First-principles data

crystal; case; method; remark; result
amorphous SiO2 with 4.1 × 10¹⁴ F atoms/cm²; "etch step (*O)SiF3 + COF2(g) → *OCOF + SiF4(g) (COF2 breaking the last Si-O back bond; once the site has reacted with 2 HF), initial coordination shell of the reacting Si: 3 F at 1.56, 1.57 and 1.57 Å plus 1 O at 1.60 Å, scissile bond 1.60 Å, supercell area 1.45 nm²"; HSE06-D3(BJ)//r²SCAN+rVV10; "one edge is a state of the slab's back; one patch of a glass that a learned potential made; one site of one small amorphous model; the surface is metastable, as it has a lower form"; "calculated HOMO–LUMO gap of the thin slab before the step, including surface states 7.71 eV; vacuum-referenced highest occupied eigenvalue of the slab prior to the step -9.67 eV; LUMO level of the slab before the etch step (E_vac = 0) -1.96 eV; calculated E_g of the thin slab at the TS, surface states included 7.66 eV; calculated thin-slab band gap including surface states after the reaction step and removal of any gaseous product 7.53 eV; vacuum-aligned highest occupied level of the product slab, free of gaseous products -9.67 eV"
Si0.5Ge0.5(100)-2×1 with one H saturating the dangling bond of each dimer atom; etch step (*Ge)(*Si)(*SiH)GeH + F2(g) → (*Si)(*SiH)GeHF + *GeF (F2 breaking the Ge-Ge back bond), bond cleavage at the Ge initially bound to H (1.54 Å), Si (2.40 Å), Si (2.46 Å) and Ge (2.44 Å), the broken bond being 2.44 Å long, 1.22 nm² cell; HSE06-D3(BJ)//r²SCAN+rVV10; "its k-points omit Γ, so the gap may be too wide; one random arrangement of the alloy"; "calculated HOMO–LUMO gap of the thin slab before the step, including surface states 2.07 eV; vacuum-referenced highest occupied eigenvalue of the slab prior to the step -5.26 eV; LUMO level of the slab before the etch step (E_vac = 0) -3.19 eV; calculated thin-slab band gap including surface states after the reaction step and removal of any gaseous product 2.19 eV; vacuum-aligned highest occupied level of the product slab, free of gaseous products -5.53 eV; vacuum-aligned lowest unoccupied level of the product slab, free of gaseous products -3.33 eV"
OH/NH-terminated β-Si3N4(0001) (6.0 OH/nm², 6.0 NH/nm²); "etch step (*N)2SiF2 + HF(g) + H2O(g) → (*N)SiF3 + *NH + H2O(g) (HF breaking the Si-N back bond, with H2O as the proton's relay; once the site has reacted with 1 HF; the site also has a dative bond to *NH2), in-plane cell area of 1.50 nm²"; HSE06-D3(BJ)//r²SCAN+rVV10; "one edge is a state of the slab's back; the surface is metastable, as it has a lower form"; "calculated HOMO–LUMO gap of the thin slab before the step, including surface states 5.03 eV; vacuum-referenced highest occupied eigenvalue of the slab prior to the step -7.04 eV; LUMO level of the slab before the etch step (E_vac = 0) -2.01 eV; calculated thin-slab band gap including surface states after the reaction step and removal of any gaseous product 5.03 eV; vacuum-aligned highest occupied level of the product slab, free of gaseous products -6.85 eV; vacuum-aligned lowest unoccupied level of the product slab, free of gaseous products -1.82 eV"
clean Si(111)-2×2 with adatoms; "reaction SiF4(g) → SiF3* + F* (dissociative adsorption; SiF3 goes to the Si rest atom and F to the Si adatom) at an adatom and the nearest rest atom (bare Si and bare Si), 1.54 nm² cell"; HSE06-D3(BJ)//r²SCAN+rVV10; its k-points omit Γ, so the gap may be too wide; "calculated HOMO–LUMO gap of the thin slab before reaction (including surface states) 1.11 eV; position of the slab's highest filled level on the vacuum scale prior to the reaction step -5.26 eV; vacuum-aligned lowest empty level of the slab before the surface reaction -4.16 eV; calculated thin-slab E_g at the TS including surface states 1.08 eV; calculated energy gap of the thin slab including surface states with the products bound to the surface 1.02 eV"